Computed values

formula; space group; case; theory; result; expt.
PdSeTa₂; C2/m; -; r2SCAN; formation energy -0.35 eV/atom; -
hexagonal Gd2O3; P-3m1; -; r2SCAN; "density 8.48 g/cm³; energy above competing phases 30 meV/atom; cohesive energy 7.00 eV/atom"; Gd2O3 (cubic, Ia-3): density 7.41 g/cm³
BeCrO4; I-4; -; r2SCAN; volume 14.8 Å³/atom; -
Br₆Cs₂Ge; Fm-3m; -; HSEsol; net magnetic moment 0.00 μB/atom; -
Cr8O21; P1; -; r²SCAN+U; formation energy -1.66 eV/atom; Cr8O21 (P-1): formation enthalpy -4677.7 kJ/mol (298 K)
Pd3Sb; Fm-3m; -; the RPA on formation and cohesion (on PBEsol's orbitals); "formation energy by the RPA -0.42 eV per atom; cohesive energy by the RPA 3.74 eV per atom"; -
AuGdPt; Imm2; -; r2SCAN; net magnetic moment 2.41 μB/atom; -
FeO₆OsTi; P312; -; r²SCAN+U; volume 10.5 Å³/atom; -
H₆LiMgNi; F-43m; -; r2SCAN; density of H s states at the Fermi level 0.106 per eV per atom of any kind; -
Y2Re3Ru; R-3m; -; r2SCAN; net magnetic moment 0.00 μB/atom; -
Ba₄CrFe₃O₈; P-4; -; r2SCAN; formation energy -2.07 eV/atom; -
almandine (Al₂Fe₃O₁₂Si₃); -; -; r²SCAN+U; calculated least direct gap 3.20 eV; -
Ga4PbBi5; R3m; -; r2SCAN; formation energy 0.01 eV/atom; -
LiF (lithium fluoride); -; -; HSE06; calculated least direct gap 11.67 eV; band gap 14.0 eV
AgCs₂F₆Sc; P4/mmm; -; HSE06; calculated band gap 4.19 eV; -
Li₂PtS₂; Immm; -; DD-r²SCANH with spin-orbit coupling; excess of the least direct gap over the band gap by DD-r2SCANH 0.43 eV; -
WReB; Fddd; -; r2SCAN; volume 11.8 Å³/atom; -
VF₄ (vanadium tetrafluoride); Fdd2; -; r²SCAN+U+rVV10; "density 3.54 g/cm³; energy above competing phases 40 meV/atom"; VF4 (P21/m): density 3.15 g/cm³
C₃Ta₂Y; P-3m1; -; r2SCAN; net magnetic moment 0.00 μB/atom; -
cubic barium fluoride; Fm-3m; -; PBE0; net magnetic moment 0.00 μB/atom; -
CaAl2ThO6; R32; -; r2SCAN; "density 6.71 g/cm³; energy above competing phases 32 meV/atom; cohesive energy 6.78 eV/atom"; -
Al₂Li₅Mn₃O₁₀; P-1; -; PBE; volume 9.0 Å³/atom; -
F₆NaRbZr; Immm; -; r2SCAN; net magnetic moment 0.00 μB/atom; -
AsIrP; P2₁/c; gap: HSE06, wavelength: 589, thickness: 500; r²SCAN with independent particles and HSE06's gap, at long wavelengths; "long-wave refractive index by independent particles 3.89; long-wave birefringence by independent particles 0.173"; -
Cl₃RbSc; P6₃/mmc; -; PBE; formation energy -1.99 eV/atom; -
EuGe; P4/mmm; -; PBE; net magnetic moment 0.00 μB/atom; -
FeLu₂Na₂O₅; P1; -; r²SCAN+U; net magnetic moment 0.00 μB/atom; -
Mg₃MnO₄; Pmn2₁; -; r²SCAN+rVV10; "largest atomic moment 3.97 μB; magnetisation 0.00 T; lead of parallel spins over the best other order -1 meV per magnetic atom"; -
Tm₂S₃ (thulium(III) sulfide); P-1; -; r2SCAN; "density 5.94 g/cm³; energy above competing phases 29 meV/atom"; Tm2S3 (Ho2S3 type, P21/m): density 6.27 g/cm³
BaGeIn₂S₆; P1; -; HSE06; calculated least direct gap 3.18 eV; -
AlH₆KMg; P312; -; HSE06; net magnetic moment 0.00 μB/atom; -
YCo3H2; R-3m; -; r2SCAN; volume 10.8 Å³/atom; -